DFT results

non-crystalline Al₂O₃ with 7.2 F atoms per square nanometre, ligand transfer F* + B(CH3)3 → CH3* + BF(CH3)2, which hands CH3 to a top Al atom (originally bonded to 2 O and 2 F), 1.11 nm² supercell / HSE06-D3(BJ)//r2SCAN+rVV10 (remark: r2SCAN+rVV10 missed its lab check on barriers; one patch of a glass that a learned potential made; the surface is metastable, as it has a lower form) / activation energy from the adsorbed state 0.66 eV / ETS relative to the separated reactants 0.17 eV / transition-state energy relative to the adsorbed products 0.18 eV
(0001)-oriented beta-Si₃N₄ with surface concentrations of 6.0 NH₂/nm2 and 6.0 NH/nm2, reaction N-SiH2Cl* + N → N-SiHCl* + NH (hydrogen abstraction by a radical; following N-H* + SiH2Cl2 → N-SiH2Cl* + HCl; the grafted Si is bonded to one NH of the surface), cell area 1.50 nm² / r2SCAN+rVV10 (remark: not checked against measurements) / activation energy from the adsorbed state 0.42 eV / energy of the transition state with respect to the infinitely separated reactants 0.31 eV / reverse energy barrier from the product state before desorption 0.22 eV / overall barrier for reaction and desorption, taken as the largest uphill energy difference from any earlier to any later state 0.44 eV